DFT results

Q: What does r2SCAN+rVV10 give for a C atom (bonded to 2 H and 2 C; C-C 1.52 Å) of intact adsorbed BuPO3H2 on dehydrated a-SiO<sub>2</sub> (strained, exposed Si sites, 1.4 free OH nm⁻²) (coverage 0.69 × 10¹⁴ cm⁻²) (remark: one small patch, and a learned potential made the glass; the surface is metastable, as it has a lower form; at best metastable, as a reacted form is lower)?
A: The carbon–hydrogen bond length is 1.10 Å and the height along the surface normal, measured from the adsorbate-free slab's topmost heavy atom is 3.0 Å.